Simulation summary

1. RbIn4I5 (I4/m, no. 87): LDA conduction-band effective mass 0.34 m_e
2. MoVS3Te (P3m1), Sb substituting for Mo (3-fold site), 1 in 6: PBEsol+DMFT largest long-lived d-shell local moment in the paramagnetic state 0.703 Bohr magnetons, maximum short-time (τ = 0) d-shell moment 1.955 Bohr magnetons
3. LaNiCuGa(11-20) surface (R3m, no. 160), 6.3 Å thick layer: PBEsol work function 3.62 eV
4. NaHS (R3m), Sb substituting for S, 1 in 12: vdW-DF-C09 (remark: doubtful: it includes the strain energy of another functional's geometry) substitutional energy 3.47 eV
5. Cs2SrCdAs2 (P-4m2), Ra substituting for Cs, 1 in 8: r2SCAN substitutional energy 0.02 eV
6. Hf5N4(0 0 1) surface (I4/m, no. 87), 9.1 Å thick layer: HSE06 (remark: doubtful: it includes the strain energy of another functional's geometry) surface energy per unit area 1.60 J m-2
7. HfZrGe2O8 (P-1): r²SCAN+rVV10 (remark: doubtful: it includes the strain energy of another functional's geometry) ZrGeO4–HfGeO4 mixing energy (P21/c endmembers as reference) 0.734 meV per atom
8. ScRuIn(10-10) surface (P-62m, no. 189), 4.4 Å thick layer: HSE06 calculated VBM–CBM gap 0.00 eV
9. Ca3TlN (Pm-3m, no. 221), neutral Ca-on-Tl antisite defect (CaTl), relative to the pure elements, supercell of 40 atoms: revTPSS (remark: doubtful: it includes the strain energy of another functional's geometry) formation energy E_f 1.53 eV
10. Hf3ZrS4Se4 (P2/m, no. 10), neutral Se vacancy (VSe) (next to 1 Hf and 2 Zr), relative to the pure elements, supercell of 24 atoms: MACE-MPA-0 (machine-learned potential) (remark: doubtful: it includes the strain energy of another functional's geometry) formation energy E_f 2.62 eV
11. LaBiO3 (P21/c): PBEsol conduction-band effective mass 0.78 m_e
12. Pd2AuZn, (110)-oriented slab, thickness: approx. 9 Å: LDA average DOS within approximately ±0.2 eV of the Fermi level 0.256 states/eV per atom
13. WNi3 (I4/mmm, no. 139): HISS+SOC calculated VBM–CBM gap 0.00 eV
14. GdPdBi(1 1 0) surface (F-43m, no. 216), 11.8 Å thick layer: PBEsol+U work function 3.69 eV
15. ScNiF5 (C2/c), neutral Ni vacancy, 28-atom cell: r2SCAN (remark: not the ground state) average outward movement of the atoms coordinating the defect site 0.075 Å, maximum atomic displacement in the host lattice 0.335 Å
16. TaNbGe(0 0 1) surface (Pnma, no. 62), 12.7 Å thick layer: r²SCAN+SOC work function 4.27 eV
17. TaNi3 (P63/mmc), (10-10) surface, 8.8 Å film: TASK average DOS within approximately ±0.2 eV of the Fermi level 0.425 states/eV per atom
18. In3GaAl2Sb6 (P2, no. 3), Al-site Si (SiAl), 1 of 4 replaced: r2SCAN calculated energy separation between the highest filled and lowest empty states 0.000 eV
19. Ti2Sn3Se10 (P-1, no. 2): rVV10 average DOS within approximately ±0.4 eV of the Fermi level 0.421 states/eV per atom
20. Sr2ScNbO6 (P21/c), (010) surface, 5.7 Å film: HSE03 calculated lowest direct bandgap 4.339 eV
21. Cs6P2Se5S (Cm, no. 8): HSE06 Cs3PS3–Cs3PSe3 mixing energy (R3m endmembers as reference) 0.402 meV per atom
22. Co5NiB2 (Pmn2_1, no. 31), B-site P (PB) (site 2 of 2), 1 of 8 replaced: PBEsol substitutional energy -0.32 eV
23. AgCu4Zn8 (C2/m, no. 12): rMS-RPBEl average DOS within approximately ±0.4 eV of the Fermi level 0.202 states/eV per atom
24. NiO2F(1 1 0) surface (C222_1, no. 20), 7.9 Å thick layer: HSE06 (remark: doubtful: the run may have ended in a false, metastable or unconverged electronic or spin state) net spin moment 0.46 μB per atom